Simulation summary

Q: What does B3LYP give for GeBi2S2Te2 (space group #25) (pressure: 0.5 GPa)?
A: The volume is 33.2 Å³ per atom.

Task: estimate the hybrid DFT (HSE06) result for BaPbGe2O6 (space group #225).
Answer: volume 11.6 Å³ per atom

Q: What does DFT (PBEsol) give for SnSbSe2 (space group #11)?
A: The volume is 26.5 Å³ per atom.

Q: What does PET-MAD-S 1.6+D3(BJ) (machine-learned potential) give for Mg6Zn3HgS2Te8 (space group #8) ((100) biaxial strain, ε = +1%)?
A: The volume is 30.0 Å³ per atom.